Relaxed structures from a DFT study of the etch step (*N)2(*NH)SiF + COF2(g) → (*N)2SiF2 + *NH(COF) (COF2 breaking the Si-N back bond (to *NH)) on amorphous Si3N4 with 4.3 F and 4.3 NH per nm²

They can include metastable forms, forms that only their symmetry keeps from distorting, and reference structures, such as a clean host or a free molecule. Many lattices were held, and may come from another functional. Learned potentials proposed many of the starting structures, and made any amorphous part.

A slab (1 C, 7 F, 18 H, 41 N, 1 O and 31 Si atoms), relaxed in r2SCAN+rVV10 with the first 39 atoms held:
99
Lattice="10.7284 0 0 0.5929 10.8538 0 0 0 25" pbc="T T F"
H 2.188 4.547 6
H 5.754 2.33 6.18
H 10.494 4.261 6.169
H 3.997 7.335 6.398
H 6.981 8.052 6.418
H 3.483 2.948 6.589
H 6.258 10.457 6.727
H 5.228 4.859 6.786
Si 1.007 4.577 6.898
H 1.956 8.568 7.009
H 10.335 1.802 7.179
N 3.734 6.919 7.282
Si 5.192 1.868 7.478
N 3.711 2.662 7.536
N 8.811 6.255 7.483
H 2.967 10.382 7.474
N 5.474 0.144 7.553
H 8.732 0.884 7.606
H 11.187 8.916 7.608
N 0.959 6.191 7.706
Si 7.428 7.49 7.714
N 8.138 0.096 7.828
Si 4.791 5.75 7.882
Si 2.231 7.385 7.867
N 10.335 8.554 8.019
N 1.193 3.546 8.275
Si 10.277 6.88 8.401
N 3.258 10.443 8.433
Si 10.619 2.415 8.501
N 6.178 6.616 8.522
Si 6.697 0.455 8.707
N 6.376 2.136 8.839
Si 2.889 3.427 8.774
Si 9.291 9.658 8.783
Si 8.696 4.95 8.914
N 7.897 8.588 8.904
N 9.094 3.269 8.985
N 3.942 4.813 9.137
N 2.371 7.853 9.543
Si 2.267 0.799 9.618
N 0.544 1.14 9.562
Si 3.482 9.263 9.637
Si 7.495 3.033 9.815
N 9.793 5.96 9.791
N 7.268 4.74 9.883
N 3.088 2.268 10.001
N 4.98 8.641 10.029
Si 6.639 8.916 10.037
Si 6.419 6.199 10.212
N 7.104 10.531 10.345
N 9.645 10.515 10.312
Si 3.924 5.096 10.827
N 3.423 10.564 10.81
Si 10.524 0.259 10.893
Si 1.956 7.069 11.108
N 7.056 7.579 11.07
N 5.006 6.294 11.239
N 2.295 5.339 11.277
N 7.785 2.448 11.419
Si 10.015 5.751 11.459
Si 8.426 10.328 11.515
Si 3.658 2.458 11.63
N 4.646 3.804 11.64
Si 4.686 7.945 11.637
N 0.957 9.683 11.622
N 11.097 7.054 11.738
N 10.494 4.11 11.828
N 3.023 7.998 12.148
N 4.746 1.268 12.218
Si 9.421 2.744 12.236
N 10.478 1.359 12.257
Si 1.428 4.243 12.342
Si 4.371 10.708 12.267
Si 10.635 8.564 12.429
N 8.955 8.858 12.368
Si 6.463 1.746 12.486
N 8.706 6.024 12.536
Si 7.92 7.512 12.508
N 2.207 2.71 12.561
H 4.99 4.091 12.552
N 5.267 9.274 12.618
N 7.373 0.379 12.886
Si 2.125 9.363 12.86
Si 1.272 1.403 13.21
H 8.643 5.413 13.341
N 2.923 10.843 13.314
H 5.525 9.127 13.587
F 6.307 2.779 13.689
F 8.973 3.042 13.736
F 1.401 4.941 13.779
F 7.031 7.569 13.835
H 8.008 10.768 13.781
N 0.852 8.776 13.881
H 0.982 8.045 14.571
F 0.805 1.796 14.667
F 9.305 0.176 15.439
F 9.066 9.081 15.609
C 10.045 9.87 16.039
O 10.85 9.586 16.842

A slab (1 C, 7 F, 18 H, 41 N, 1 O and 31 Si atoms), relaxed in r2SCAN+rVV10 with the first 39 atoms held:
99
Lattice="10.7284 0 0 0.5929 10.8538 0 0 0 25" pbc="T T F"
H 2.188 4.547 6
H 5.754 2.33 6.18
H 10.494 4.261 6.169
H 3.997 7.335 6.398
H 6.981 8.052 6.418
H 3.483 2.948 6.589
H 6.258 10.457 6.727
H 5.228 4.859 6.786
Si 1.007 4.577 6.898
H 1.956 8.568 7.009
H 10.335 1.802 7.179
N 3.734 6.919 7.282
Si 5.192 1.868 7.478
N 3.711 2.662 7.536
N 8.811 6.255 7.483
H 2.967 10.382 7.474
N 5.474 0.144 7.553
H 8.732 0.884 7.606
H 11.187 8.916 7.608
N 0.959 6.191 7.706
Si 7.428 7.49 7.714
N 8.138 0.096 7.828
Si 4.791 5.75 7.882
Si 2.231 7.385 7.867
N 10.335 8.554 8.019
N 1.193 3.546 8.275
Si 10.277 6.88 8.401
N 3.258 10.443 8.433
Si 10.619 2.415 8.501
N 6.178 6.616 8.522
Si 6.697 0.455 8.707
N 6.376 2.136 8.839
Si 2.889 3.427 8.774
Si 9.291 9.658 8.783
Si 8.696 4.95 8.914
N 7.897 8.588 8.904
N 9.094 3.269 8.985
N 3.942 4.813 9.137
N 2.371 7.853 9.543
Si 2.272 0.808 9.609
N 0.551 1.142 9.551
Si 3.471 9.275 9.649
N 9.787 5.968 9.791
Si 7.509 2.993 9.882
N 7.277 4.721 9.925
N 3.08 2.269 9.996
N 4.978 8.673 10.04
Si 6.636 8.904 10.024
Si 6.406 6.18 10.222
N 7.097 10.522 10.349
N 9.675 10.537 10.284
Si 3.868 5.143 10.807
N 3.428 10.594 10.819
Si 10.554 0.274 10.89
Si 1.939 7.104 11.115
N 7.029 7.584 11.076
N 4.978 6.318 11.224
N 2.246 5.379 11.258
Si 8.444 10.366 11.425
N 7.859 2.306 11.459
Si 10.013 5.765 11.462
Si 3.619 2.487 11.628
N 4.535 3.855 11.609
Si 4.694 7.973 11.64
N 0.965 9.685 11.605
N 11.075 7.088 11.727
N 10.485 4.126 11.835
Si 9.43 2.741 12.231
N 3.03 8.029 12.154
N 4.712 1.338 12.295
N 10.489 1.358 12.252
Si 1.414 4.267 12.344
N 8.941 8.903 12.328
Si 4.334 10.764 12.302
Si 10.626 8.589 12.425
H 4.946 4.152 12.483
Si 7.916 7.532 12.499
N 2.171 2.723 12.56
N 8.726 6.067 12.551
N 5.267 9.326 12.665
N 7.109 0.192 12.937
Si 6.334 1.924 12.871
Si 2.109 9.379 12.874
H 6.848 10.431 12.937
Si 1.25 1.42 13.233
F 6.423 3.52 13.158
N 2.306 0.003 13.336
H 8.551 5.398 13.292
F 8.981 3.035 13.737
H 5.288 9.113 13.662
F 1.412 4.976 13.774
F 7.015 7.582 13.814
N 0.829 8.803 13.869
C 8.37 10.786 14.192
O 8.836 0.314 14.521
F 6.173 1.696 14.487
H 0.9 8.149 14.636
F 0.782 1.819 14.684
F 7.587 10.013 14.952

A slab (1 C, 7 F, 18 H, 41 N, 1 O and 31 Si atoms), relaxed in r2SCAN+rVV10 with the first 39 atoms held:
99
Lattice="10.7284 0 0 0.5929 10.8538 0 0 0 25" pbc="T T F"
H 2.188 4.547 6
H 5.754 2.33 6.18
H 10.494 4.261 6.169
H 3.997 7.335 6.398
H 6.981 8.052 6.418
H 3.483 2.948 6.589
H 6.258 10.457 6.727
H 5.228 4.859 6.786
Si 1.007 4.577 6.898
H 1.956 8.568 7.009
H 10.335 1.802 7.179
N 3.734 6.919 7.282
Si 5.192 1.868 7.478
N 3.711 2.662 7.536
N 8.811 6.255 7.483
H 2.967 10.382 7.474
N 5.474 0.144 7.553
H 8.732 0.884 7.606
H 11.187 8.916 7.608
N 0.959 6.191 7.706
Si 7.428 7.49 7.714
N 8.138 0.096 7.828
Si 4.791 5.75 7.882
Si 2.231 7.385 7.867
N 10.335 8.554 8.019
N 1.193 3.546 8.275
Si 10.277 6.88 8.401
N 3.258 10.443 8.433
Si 10.619 2.415 8.501
N 6.178 6.616 8.522
Si 6.697 0.455 8.707
N 6.376 2.136 8.839
Si 2.889 3.427 8.774
Si 9.291 9.658 8.783
Si 8.696 4.95 8.914
N 7.897 8.588 8.904
N 9.094 3.269 8.985
N 3.942 4.813 9.137
N 2.371 7.853 9.543
Si 2.26 0.791 9.629
N 0.542 1.159 9.568
Si 3.468 9.263 9.646
Si 7.511 3.046 9.775
N 7.234 4.746 9.84
N 9.781 5.954 9.787
N 3.086 2.28 10.016
N 4.968 8.636 10.034
Si 6.625 8.922 10.04
Si 6.414 6.224 10.201
N 7.08 10.536 10.327
N 9.611 10.623 10.293
Si 3.947 5.075 10.819
N 3.346 10.53 10.82
Si 10.507 0.29 10.907
Si 1.989 7.066 11.099
N 7.032 7.578 11.081
N 4.994 6.281 11.215
N 2.351 5.305 11.322
N 7.778 2.742 11.494
Si 10.046 5.794 11.456
Si 8.391 10.377 11.483
N 0.912 9.699 11.616
Si 3.604 2.334 11.684
N 0.402 7.075 11.659
Si 4.678 7.946 11.653
N 4.695 3.748 11.832
N 10.511 4.16 11.845
N 3.011 7.992 12.145
N 4.58 1.193 12.304
N 10.429 1.409 12.257
Si 9.448 2.833 12.272
N 8.946 8.895 12.257
Si 4.265 10.687 12.319
Si 1.427 4.256 12.379
Si 10.606 8.562 12.397
Si 6.443 3.335 12.454
Si 7.932 7.563 12.504
N 2.165 2.723 12.588
N 8.841 6.157 12.595
N 5.212 9.259 12.645
H 6.236 0.679 12.763
H 4.433 4.149 12.751
N 7.212 0.337 12.873
F 6.693 4.834 12.912
Si 2.057 9.336 12.877
Si 1.217 1.4 13.251
N 2.803 10.812 13.349
H 8.698 5.517 13.362
H 5.546 9.149 13.596
F 8.952 3.137 13.759
F 1.413 4.981 13.8
F 7.062 7.632 13.835
N 0.801 8.694 13.846
F 6.213 2.679 13.855
C 7.62 0.132 14.153
H 0.883 7.997 14.572
O 9.301 10.744 14.572
F 0.734 1.845 14.683
F 6.553 0.227 14.998

A slab (1 C, 7 F, 18 H, 41 N, 1 O and 31 Si atoms), relaxed in r2SCAN+rVV10 with the first 39 atoms held:
99
Lattice="10.7284 0 0 0.5929 10.8538 0 0 0 25" pbc="T T F"
H 2.188 4.547 6
H 5.754 2.33 6.18
H 10.494 4.261 6.169
H 3.997 7.335 6.398
H 6.981 8.052 6.418
H 3.483 2.948 6.589
H 6.258 10.457 6.727
H 5.228 4.859 6.786
Si 1.007 4.577 6.898
H 1.956 8.568 7.009
H 10.335 1.802 7.179
N 3.734 6.919 7.282
Si 5.192 1.868 7.478
N 3.711 2.662 7.536
N 8.811 6.255 7.483
H 2.967 10.382 7.474
N 5.474 0.144 7.553
H 8.732 0.884 7.606
H 11.187 8.916 7.608
N 0.959 6.191 7.706
Si 7.428 7.49 7.714
N 8.138 0.096 7.828
Si 4.791 5.75 7.882
Si 2.231 7.385 7.867
N 10.335 8.554 8.019
N 1.193 3.546 8.275
Si 10.277 6.88 8.401
N 3.258 10.443 8.433
Si 10.619 2.415 8.501
N 6.178 6.616 8.522
Si 6.697 0.455 8.707
N 6.376 2.136 8.839
Si 2.889 3.427 8.774
Si 9.291 9.658 8.783
Si 8.696 4.95 8.914
N 7.897 8.588 8.904
N 9.094 3.269 8.985
N 3.942 4.813 9.137
N 2.371 7.853 9.543
Si 2.267 0.798 9.619
N 0.543 1.14 9.562
Si 3.482 9.263 9.638
Si 7.494 3.034 9.815
N 9.794 5.96 9.792
N 7.268 4.74 9.882
N 3.085 2.269 10
N 4.98 8.64 10.028
Si 6.639 8.916 10.036
Si 6.418 6.199 10.211
N 7.105 10.531 10.344
N 9.645 10.515 10.312
Si 3.923 5.098 10.827
N 3.425 10.565 10.811
Si 10.526 0.257 10.893
Si 1.955 7.073 11.111
N 7.057 7.578 11.068
N 5.007 6.293 11.24
N 2.295 5.34 11.279
N 7.782 2.452 11.422
Si 10.017 5.753 11.46
Si 8.429 10.326 11.514
Si 3.657 2.457 11.627
N 4.645 3.805 11.641
Si 4.688 7.946 11.638
N 0.959 9.679 11.617
N 11.096 7.056 11.745
N 10.495 4.11 11.83
N 3.025 7.999 12.147
N 4.748 1.269 12.208
Si 9.422 2.744 12.236
N 10.479 1.36 12.256
Si 1.429 4.243 12.342
Si 4.376 10.707 12.27
Si 10.635 8.569 12.439
N 8.953 8.856 12.37
Si 6.465 1.736 12.476
N 8.705 6.021 12.533
Si 7.918 7.509 12.505
N 2.209 2.709 12.564
H 4.981 4.096 12.554
N 5.273 9.273 12.615
N 7.39 0.385 12.886
Si 2.127 9.365 12.86
Si 1.272 1.399 13.208
H 8.64 5.408 13.336
N 2.926 10.844 13.313
H 5.535 9.152 13.587
F 6.296 2.747 13.709
F 8.969 3.05 13.734
F 1.404 4.934 13.784
F 7.029 7.558 13.833
H 7.914 10.728 13.756
N 0.856 8.79 13.879
H 0.956 8.105 14.615
F 0.804 1.788 14.67
O 5.293 0.216 15.17
F 3.951 1.97 15.377
C 5.007 1.251 15.66
F 5.69 1.867 16.592

A slab (1 C, 7 F, 18 H, 41 N, 1 O and 31 Si atoms), relaxed in r2SCAN+rVV10 with the first 39 atoms held:
99
Lattice="10.7284 0 0 0.5929 10.8538 0 0 0 25" pbc="T T F"
H 2.188 4.547 6
H 5.754 2.33 6.18
H 10.494 4.261 6.169
H 3.997 7.335 6.398
H 6.981 8.052 6.418
H 3.483 2.948 6.589
H 6.258 10.457 6.727
H 5.228 4.859 6.786
Si 1.007 4.577 6.898
H 1.956 8.568 7.009
H 10.335 1.802 7.179
N 3.734 6.919 7.282
Si 5.192 1.868 7.478
N 3.711 2.662 7.536
N 8.811 6.255 7.483
H 2.967 10.382 7.474
N 5.474 0.144 7.553
H 8.732 0.884 7.606
H 11.187 8.916 7.608
N 0.959 6.191 7.706
Si 7.428 7.49 7.714
N 8.138 0.096 7.828
Si 4.791 5.75 7.882
Si 2.231 7.385 7.867
N 10.335 8.554 8.019
N 1.193 3.546 8.275
Si 10.277 6.88 8.401
N 3.258 10.443 8.433
Si 10.619 2.415 8.501
N 6.178 6.616 8.522
Si 6.697 0.455 8.707
N 6.376 2.136 8.839
Si 2.889 3.427 8.774
Si 9.291 9.658 8.783
Si 8.696 4.95 8.914
N 7.897 8.588 8.904
N 9.094 3.269 8.985
N 3.942 4.813 9.137
N 2.371 7.853 9.543
Si 2.266 0.799 9.618
N 0.542 1.139 9.562
Si 3.483 9.262 9.636
Si 7.495 3.034 9.816
N 9.793 5.96 9.792
N 7.268 4.74 9.882
N 3.087 2.268 10.001
N 4.981 8.641 10.028
Si 6.64 8.917 10.038
Si 6.42 6.199 10.212
N 7.105 10.531 10.346
N 9.645 10.511 10.313
Si 3.926 5.095 10.827
N 3.422 10.563 10.81
Si 10.524 0.258 10.894
Si 1.957 7.067 11.107
N 7.058 7.58 11.072
N 5.008 6.293 11.239
N 2.297 5.337 11.277
N 7.785 2.45 11.418
Si 10.015 5.75 11.459
Si 8.427 10.325 11.517
Si 3.657 2.457 11.63
N 4.647 3.802 11.64
Si 4.687 7.944 11.636
N 0.957 9.682 11.624
N 11.098 7.052 11.738
N 10.494 4.109 11.828
N 3.025 7.996 12.145
N 4.745 1.268 12.217
Si 9.421 2.743 12.235
N 10.478 1.358 12.257
Si 1.428 4.243 12.342
Si 4.371 10.708 12.267
Si 10.638 8.561 12.431
N 8.958 8.858 12.376
Si 6.462 1.747 12.485
N 8.707 6.023 12.537
Si 7.921 7.511 12.51
N 2.208 2.71 12.562
H 4.988 4.09 12.553
N 5.267 9.272 12.618
N 7.367 0.377 12.884
Si 2.13 9.362 12.857
Si 1.272 1.402 13.211
H 8.645 5.413 13.343
N 2.923 10.843 13.313
H 5.524 9.126 13.588
F 6.308 2.776 13.69
F 8.973 3.04 13.734
F 1.4 4.942 13.778
F 7.029 7.566 13.836
H 8.032 10.789 13.787
N 0.864 8.762 13.88
H 1.004 8.019 14.555
F 0.806 1.796 14.668
F 9.299 0.116 15.297
F 9.394 8.968 15.815
C 10.278 9.936 16.02
O 11.189 9.893 16.754

A slab (1 C, 7 F, 18 H, 41 N, 1 O and 31 Si atoms), relaxed in r2SCAN+rVV10 with the first 39 atoms held:
99
Lattice="10.7284 0 0 0.5929 10.8538 0 0 0 25" pbc="T T F"
H 2.188 4.547 6
H 5.754 2.33 6.18
H 10.494 4.261 6.169
H 3.997 7.335 6.398
H 6.981 8.052 6.418
H 3.483 2.948 6.589
H 6.258 10.457 6.727
H 5.228 4.859 6.786
Si 1.007 4.577 6.898
H 1.956 8.568 7.009
H 10.335 1.802 7.179
N 3.734 6.919 7.282
Si 5.192 1.868 7.478
N 3.711 2.662 7.536
N 8.811 6.255 7.483
H 2.967 10.382 7.474
N 5.474 0.144 7.553
H 8.732 0.884 7.606
H 11.187 8.916 7.608
N 0.959 6.191 7.706
Si 7.428 7.49 7.714
N 8.138 0.096 7.828
Si 4.791 5.75 7.882
Si 2.231 7.385 7.867
N 10.335 8.554 8.019
N 1.193 3.546 8.275
Si 10.277 6.88 8.401
N 3.258 10.443 8.433
Si 10.619 2.415 8.501
N 6.178 6.616 8.522
Si 6.697 0.455 8.707
N 6.376 2.136 8.839
Si 2.889 3.427 8.774
Si 9.291 9.658 8.783
Si 8.696 4.95 8.914
N 7.897 8.588 8.904
N 9.094 3.269 8.985
N 3.942 4.813 9.137
N 2.371 7.853 9.543
Si 2.267 0.799 9.618
N 0.543 1.14 9.562
Si 3.482 9.263 9.637
Si 7.494 3.034 9.814
N 9.793 5.961 9.792
N 7.268 4.74 9.882
N 3.087 2.268 10
N 4.98 8.641 10.029
Si 6.64 8.917 10.037
Si 6.419 6.199 10.211
N 7.105 10.531 10.347
N 9.645 10.512 10.313
Si 3.923 5.098 10.827
N 3.424 10.565 10.81
Si 10.526 0.255 10.893
Si 1.954 7.072 11.111
N 7.057 7.579 11.069
N 5.007 6.293 11.239
N 2.295 5.34 11.278
N 7.782 2.451 11.419
Si 10.016 5.753 11.46
Si 8.429 10.323 11.517
Si 3.656 2.457 11.629
N 4.644 3.805 11.642
Si 4.686 7.945 11.636
N 0.961 9.678 11.618
N 11.096 7.055 11.745
N 10.494 4.109 11.828
N 3.025 7.998 12.147
N 4.747 1.269 12.211
Si 9.422 2.744 12.234
N 10.477 1.358 12.255
Si 1.427 4.242 12.341
Si 4.373 10.708 12.266
Si 10.637 8.568 12.441
N 8.955 8.856 12.374
Si 6.464 1.74 12.476
N 8.704 6.021 12.535
Si 7.919 7.509 12.506
N 2.205 2.707 12.559
H 4.978 4.096 12.556
N 5.27 9.274 12.617
N 7.377 0.38 12.886
Si 2.127 9.364 12.862
Si 1.27 1.399 13.209
H 8.639 5.408 13.339
N 2.928 10.844 13.314
H 5.527 9.129 13.587
F 6.304 2.762 13.699
F 8.968 3.046 13.731
F 1.403 4.933 13.782
F 7.027 7.562 13.833
H 8.003 10.772 13.783
N 0.857 8.79 13.88
H 0.953 8.113 14.624
F 0.799 1.785 14.668
F 5.136 0.665 15.345
F 3.87 2.375 15.259
C 4.903 1.858 15.886
O 5.506 2.337 16.767

A slab (1 C, 7 F, 18 H, 41 N, 1 O and 31 Si atoms), relaxed in r2SCAN+rVV10 with the first 39 atoms held:
99
Lattice="10.7284 0 0 0.5929 10.8538 0 0 0 25" pbc="T T F"
H 2.188 4.547 6
H 5.754 2.33 6.18
H 10.494 4.261 6.169
H 3.997 7.335 6.398
H 6.981 8.052 6.418
H 3.483 2.948 6.589
H 6.258 10.457 6.727
H 5.228 4.859 6.786
Si 1.007 4.577 6.898
H 1.956 8.568 7.009
H 10.335 1.802 7.179
N 3.734 6.919 7.282
Si 5.192 1.868 7.478
N 3.711 2.662 7.536
N 8.811 6.255 7.483
H 2.967 10.382 7.474
N 5.474 0.144 7.553
H 8.732 0.884 7.606
H 11.187 8.916 7.608
N 0.959 6.191 7.706
Si 7.428 7.49 7.714
N 8.138 0.096 7.828
Si 4.791 5.75 7.882
Si 2.231 7.385 7.867
N 10.335 8.554 8.019
N 1.193 3.546 8.275
Si 10.277 6.88 8.401
N 3.258 10.443 8.433
Si 10.619 2.415 8.501
N 6.178 6.616 8.522
Si 6.697 0.455 8.707
N 6.376 2.136 8.839
Si 2.889 3.427 8.774
Si 9.291 9.658 8.783
Si 8.696 4.95 8.914
N 7.897 8.588 8.904
N 9.094 3.269 8.985
N 3.942 4.813 9.137
N 2.371 7.853 9.543
Si 2.267 0.797 9.618
N 0.542 1.137 9.561
Si 3.484 9.261 9.636
Si 7.494 3.036 9.815
N 9.794 5.961 9.793
N 7.268 4.742 9.879
N 3.081 2.27 10.004
N 4.98 8.635 10.021
Si 6.638 8.919 10.036
Si 6.42 6.201 10.211
N 7.104 10.533 10.349
N 9.641 10.505 10.312
Si 3.925 5.096 10.827
N 3.428 10.563 10.809
Si 10.522 0.248 10.887
Si 1.958 7.07 11.11
N 7.053 7.583 11.073
N 5.009 6.291 11.239
N 2.297 5.338 11.279
N 7.786 2.467 11.421
Si 10.018 5.753 11.46
Si 8.424 10.311 11.521
Si 3.657 2.457 11.631
N 4.643 3.804 11.644
Si 4.692 7.943 11.634
N 0.964 9.677 11.617
N 11.102 7.05 11.749
N 10.496 4.11 11.83
N 3.03 7.996 12.143
N 4.748 1.271 12.214
N 10.473 1.354 12.249
Si 9.421 2.745 12.225
Si 1.429 4.245 12.343
Si 4.379 10.708 12.264
Si 10.643 8.564 12.442
N 8.966 8.847 12.37
Si 6.466 1.738 12.481
N 8.704 6.018 12.532
Si 7.924 7.509 12.507
N 2.205 2.708 12.569
H 4.99 4.091 12.554
N 5.266 9.274 12.61
N 7.33 0.344 12.877
Si 2.134 9.362 12.856
Si 1.269 1.392 13.192
H 8.63 5.4 13.331
N 2.928 10.846 13.309
H 5.626 9.155 13.548
F 6.326 2.759 13.697
F 8.987 3.02 13.737
H 7.663 0.102 13.801
F 1.403 4.934 13.785
F 7.03 7.563 13.833
N 0.867 8.793 13.88
H 0.965 8.111 14.62
F 0.776 1.756 14.661
O 8.771 0.123 15.499
C 9.523 0.681 16.214
F 9.45 1.935 16.581
F 10.552 0.132 16.815

A slab (1 C, 7 F, 18 H, 41 N, 1 O and 31 Si atoms), relaxed in r2SCAN+rVV10 with the first 39 atoms held:
99
Lattice="10.7284 0 0 0.5929 10.8538 0 0 0 25" pbc="T T F"
H 2.188 4.547 6
H 5.754 2.33 6.18
H 10.494 4.261 6.169
H 3.997 7.335 6.398
H 6.981 8.052 6.418
H 3.483 2.948 6.589
H 6.258 10.457 6.727
H 5.228 4.859 6.786
Si 1.007 4.577 6.898
H 1.956 8.568 7.009
H 10.335 1.802 7.179
N 3.734 6.919 7.282
Si 5.192 1.868 7.478
N 3.711 2.662 7.536
N 8.811 6.255 7.483
H 2.967 10.382 7.474
N 5.474 0.144 7.553
H 8.732 0.884 7.606
H 11.187 8.916 7.608
N 0.959 6.191 7.706
Si 7.428 7.49 7.714
N 8.138 0.096 7.828
Si 4.791 5.75 7.882
Si 2.231 7.385 7.867
N 10.335 8.554 8.019
N 1.193 3.546 8.275
Si 10.277 6.88 8.401
N 3.258 10.443 8.433
Si 10.619 2.415 8.501
N 6.178 6.616 8.522
Si 6.697 0.455 8.707
N 6.376 2.136 8.839
Si 2.889 3.427 8.774
Si 9.291 9.658 8.783
Si 8.696 4.95 8.914
N 7.897 8.588 8.904
N 9.094 3.269 8.985
N 3.942 4.813 9.137
N 2.371 7.853 9.543
Si 2.26 0.79 9.63
N 0.54 1.159 9.569
Si 3.47 9.263 9.646
Si 7.511 3.045 9.777
N 7.234 4.746 9.84
N 9.784 5.952 9.787
N 3.082 2.281 10.015
N 4.968 8.634 10.038
Si 6.625 8.921 10.041
Si 6.416 6.224 10.202
N 7.082 10.536 10.323
N 9.612 10.619 10.295
Si 3.95 5.076 10.82
N 3.345 10.528 10.821
Si 10.508 0.287 10.906
Si 1.991 7.065 11.099
N 7.041 7.576 11.077
N 4.997 6.282 11.219
N 2.351 5.304 11.321
N 7.778 2.736 11.494
Si 10.046 5.79 11.456
Si 8.39 10.377 11.486
N 0.914 9.694 11.61
Si 3.603 2.337 11.681
N 0.402 7.072 11.661
Si 4.678 7.948 11.661
N 4.695 3.748 11.833
N 10.51 4.155 11.845
N 3.008 7.992 12.149
N 4.583 1.194 12.289
N 10.429 1.401 12.262
Si 9.446 2.827 12.274
N 8.945 8.897 12.271
Si 4.27 10.687 12.319
Si 1.426 4.257 12.379
Si 10.606 8.559 12.39
Si 6.442 3.319 12.462
Si 7.931 7.559 12.506
N 2.166 2.724 12.589
N 8.842 6.154 12.596
N 5.213 9.26 12.649
H 6.22 0.676 12.691
H 4.435 4.149 12.751
N 7.195 0.344 12.862
F 6.698 4.816 12.92
Si 2.057 9.339 12.874
Si 1.223 1.401 13.249
N 2.805 10.814 13.346
H 8.695 5.513 13.361
H 5.575 9.184 13.594
F 8.953 3.128 13.762
F 1.411 4.984 13.799
F 7.053 7.614 13.829
N 0.79 8.714 13.846
F 6.21 2.659 13.861
C 7.358 0.016 14.176
F 9.257 10.703 14.488
H 0.867 8.03 14.584
F 0.73 1.839 14.682
O 7.102 10.751 15.006
